Within r2SCAN, NaBa2RuH5 (space group I4mm) is found to have a net magnetic moment μ of 0.00 μB/atom.
Within r²SCAN+rVV10, LiBiI (space group R-3m) is found to have a net magnetic moment μ of 0.00 μB/atom.
Within r2SCAN, CsRb(BH4)2 (space group R-3m) is found to have a net magnetic moment μ of 0.00 μB/atom.
Ba2CaGa (space group Cmmm) was studied in r2SCAN, where its net magnetic moment μ equals 0.22 μB/atom.